Calculated properties

Compound	System	Theory	Remark	Result
dissociative electron ionisation of an isolated GeH2(OH) molecule giving neutral GeH(OH), H⁺ and 2 outgoing electrons	-	CCSD(T)//ωB97X-D3(BJ)	not checked against measurements	thermodynamic threshold (T = 0 K) 15.38 eV
pristine Co(0001)	ordered monolayer of the amine C18H39N (R-NH2 → RNH2*, R = octadecyl), 3.81 × 10¹⁴ molecules/cm², 1 per cell	optB88-vdW on rev-vdW-DF2 geometries	this kind of calculation missed its lab check; such changes were mostly too negative; noisy by about 0.05 eV	work function shift ΔΦ on coating -2.57 eV
4H-carborundum	Pt atom occupying a Si lattice site (Pt_Si), at a hexagonal (h) Si lattice site, total spin moment 0 μB in the +2 charge state and 1 μB in the +1 charge state	HSE06	-	(2+/+) double donor level above the valence band 0.58 eV; (2+/+) double donor level below the conduction band 2.56 eV
reaction Ru(dmbd)(CO)3* → Ru(CO)3* + dmbd* on Ru(0001)	dmbd: 2,3-dimethylbutadiene	harmonic transition-state theory on RPBE//rev-vdW-DF2	the path may rise further; only an estimate, as no saddle converged	300 °C reverse rate constant per site at unit coverages, log10(k/s⁻¹) -1.5; log10 of the reactive uptake coefficient per gas-surface collision at T = 300 °C -8.0